compound, case, method, remark, "formation energy at the Fermi energy of the electrode, using the O₂ molecule as the chemical potential reference [eV]", "scavenging energy of this site's O into the electrode onto an inner N site, the displaced N moving towards or into the interface (negative if favorable) [eV]", "oxygen scavenging energy of this site, with the O filling an existing N vacancy of the electrode (negative = favorable) [eV]", "ΔE(O: this site → nearer interface), negative if favorable [eV]"
"V_O defect in a stack of m-HfO₂(010) sandwiched between TiN(001) electrodes, with added O at an areal density of 3.7 nm⁻²", "interface 1, m-HfO₂ side, 10.0 Å from the electrode's surface plane, site bonded to 3 Hf, 9.4×10¹³ /cm²", LAK, one site in one model; includes a wider rearrangement of the stack; not checked against measurements, 6.29, 7.56, 2.11, 4.02